Calculated properties

[optB88-vdW] Ga3 In1 O6 (#8), under an applied pressure of 4 GPa (remark: doubtful): direction-averaged hole mass m_h (harmonic mean) = 1.965 mₑ
[DFT (PBEsol)] WMoO6, sheet, -0.8% biaxial strain in its plane (remark: doubtful): valence band maximum below the vacuum level = 8.7 eV